Computed values

- hydroxylated monoclinic HfO2(-111), with 2.3 terminal OH and 2.3 bridging OH per nm², surface Hf atom (bonded to 6 O, and to O of the adsorbate; 1.8 Å below the adsorbate-free surface's top heavy atom; one of 2 alike) beside reacted 2,2,6,6-tetramethyl-3,5-heptanedione (enol) (split into C11H19O2 (on Hf) and H (on O)), coverage 0.57 per nm²: PBEsol ΔSCF on r2SCAN+rVV10 geometries (remark: its lab check passed, but had no case like this; other products may be lower; less sure for a transition metal in a compound) Hf 4f7/2 core-level shift with respect to the substrate line 0.12 eV